{"compound": "Mo", "space_group": "Im-3m, #229", "system": "cobalt as a solute on the (110) face, (5 4 -1) vicinal without reconstruction, Co adatoms on 11.5 Å wide terraces separated by steps running along [1-11], Co–Co spacing 8.1 Å parallel to the steps", "method": "r2SCAN+rVV10 on rescaled PBEsol geometries", "remark": "relaxed with another moment than this method's", "Co magnetic moment [μB]": 1.6}